Calculated properties

vdW-DF-cx predicts that Sr₃Cu₂O₅ (010) (space group Immm) (5.9 Å slab) has an E_vac − E_VBM of 3.21 eV.

HSE12 gives InGaAl₂P₄ (100) (space group I4̄2m) (8.4 Å slab) an E_vac − E_VBM of 5.93 eV.

HISS predicts that a (001) slab of CsHg₂GaSe₄ (~9 Å thick, indexed on the ordered crystal's axes) has an E_vac − E_VBM of 6.47 eV.

sX-LDA predicts that RbScGeBr₆ (112̄0) (space group P312) (14.0 Å slab) has an E_vac − E_VBM of 7.13 eV.

r2SCAN gives Ag₂ZrCl₆ (0001) (space group R3̄) (5.8 Å slab) an E_vac − E_VBM of 7.12 eV.

TASK predicts that a freestanding sheet of Na₂UI₆ (space group R3̄) (1-layer slab) has an E_vac − E_VBM of 6.13 eV.

HSE06 predicts that Ge₂Bi₂Se₅ (010) (space group Cm) (5.7 Å slab) has an E_vac − E_VBM of 5.04 eV.

r2SCAN predicts that Ga₃NP₂ (100) (space group I4̄m2) (5.5 Å slab) has an E_vac − E_VBM of 5.18 eV.

LDA gives Cd₃S₂Te (010) (space group Imm2) (6.4 Å slab) an E_vac − E_VBM of 5.33 eV.

HSE06 gives a freestanding sheet of Sn₃TeSe₈ an E_vac − E_VBM of 5.90 eV.

optB88-vdW gives Ca₂BN₂Cl (001) (space group Pnma) (13.4 Å slab) an E_vac − E_VBM of 2.71 eV.

r2SCAN gives the (010) surface of In3GaPAs3 (space group Cm) (6.3 Å film) an E_vac − E_VBM of 5.25 eV.

LDA gives Ca₂CdO₃ (101̄0) (space group P3̄m1) (11.7 Å slab) an E_vac − E_VBM of 3.77 eV.

PBEsol gives dittmarite-type KH₂MnPO₅ (100) (11.3 Å slab) (remark: not the ground state) an E_vac − E_VBM of 4.17 eV.

HISS gives Sn₂Si₅C (010) (space group Cm) (3.9 Å slab) (remark: doubtful: this k-mesh is coarse for a metal) an E_vac − E_VBM of 5.12 eV.

TASK gives LaCuS₂ (112̄0) (space group P3m1) (8.1 Å slab) an E_vac − E_VBM of 3.68 eV.